Calculated properties

1. ordered Zn0.5Cd0.5Te (P-4m2), under 3 GPa: r²SCAN volume change -5.693 %
2. TiTaCo6 (P4/mmm): EAM (force field) (remark: without LO-TO splitting) top zone-centre optical mode 325 1/cm
3. rock-salt SSr, under 6 GPa: TPSS hole effective mass (harmonic mean over directions) 0.504 m₀
4. BeO3P, two-dimensional structure: r2SCAN+D4 electron affinity (EA) 3.08 eV